Computed values

[r2SCAN with independent particles and HSE06's gap, where absorption reaches 1 per μm] Hg3Cd8SnS12 [P1], gap: HSE06, wavelength: 589, thickness: 500 (remark: by direct transitions alone, 0.39 eV above the indirect gap): photon energy at which absorption reaches 1 per μm = 1.60 eV
[r2SCAN with independent particles and r2SCANh's gap, where absorption reaches 1 per μm] Hg4 Mg4 N1 P15 Si8 [P1], gap: own, wavelength: 589, thickness: 500 (remark: by direct transitions alone, 0.35 eV above the indirect gap): photon energy at which absorption reaches 1 per μm = 2.34 eV
[r2SCAN with independent particles and HSE06's gap, where absorption reaches 1 per μm] CaGaO(BO3) [Ccc2], gap: HSE06, wavelength: 589, thickness: 500 (remark: by direct transitions alone, 0.21 eV above the indirect gap): photon energy at which absorption reaches 1 per μm = 6.05 eV
[r2SCAN with independent particles and HSE06's gap, where absorption reaches 1 per μm] Ca2 N3 P1 [Cmce], gap: HSE06, wavelength: 589, thickness: 500 (remark: by direct transitions alone, 0.23 eV above the indirect gap): photon energy at which absorption reaches 1 per μm = 4.13 eV
[r2SCAN+U with independent particles and HSE06's gap, where absorption reaches 1 per μm] Mn2 O4 Ti1 [P4322], gap: HSE06, wavelength: 589, thickness: 500 (remark: by direct transitions alone, 0.29 eV above the indirect gap): photon energy at which absorption reaches 1 per μm = 3.06 eV
[r2SCAN+rVV10 with independent particles and HSE06's gap, where absorption reaches 1 per μm] barite-type BaSeO4, gap: HSE06, wavelength: 589, thickness: 500 (remark: 0.56 eV above the gap): photon energy at which absorption reaches 1 per μm = 6.76 eV
[r2SCAN with independent particles and HSE06's gap, where absorption reaches 1 per μm] Cu7TlP16 [P1], gap: HSE06, wavelength: 589, thickness: 500 (remark: by direct transitions alone, 0.55 eV above the indirect gap): photon energy at which absorption reaches 1 per μm = 1.12 eV
[r2SCAN+rVV10 with independent particles and HSE06's gap, where absorption reaches 1 per μm] Ge1 Hg2 Se4 [I-4], gap: HSE06, wavelength: 589, thickness: 500: photon energy at which absorption reaches 1 per μm = 1.29 eV